crystal	space group	case	method	remark	result
GaAlSb2	R3m	(11-20) surface, 4.4 Å film	HSE06	-	EA 3.58 eV
BaSrZrO4	Cmcm	-	rigid-ion Morse (force field)	-	Voigt–Reuss–Hill shear modulus 57.36 GPa; E_VRH 147.5 GPa; maximum phonon frequency at Γ (simulation cell) 948.9 cm^-1; VRH Poisson's ratio 0.286; polycrystalline longitudinal sound velocity 5.907 km s⁻¹; vt (polycrystal) 3.236 km s⁻¹
In2PSb	R-3m	(11-20) surface, 8.0 Å film	r2SCAN	doubtful: it includes the strain energy of another functional's geometry	surface formation energy 0.55 J/m^2
GeSi5	No. 44	-	PBE	-	cell volume per atom 20.9 Å3/atom